First-principles data

r²SCAN predicts that a Zn atom (bonded to 4 O; 3.73 Å from the defect) at interstitial H (charge -1; as a hydroxyl; nearest metals Zn at 2.4 Å, Ga at 2.6 Å, In at 2.6 Å, In at 2.9 Å and Zn at 3.2 Å) in non-crystalline InGaZnO4 (remark: such values missed their lab check; a learned potential made the glass; it may ionize in a larger cell; metals trap two of the electrons, and in HSE06 such forms are almost never as stable as charge +1; includes a lasting rearrangement of the glass) has a ⁶⁷Zn quadrupolar coupling constant C_Q of -16.6 MHz and an asymmetry parameter of the nuclear quadrupole interaction of 0.58.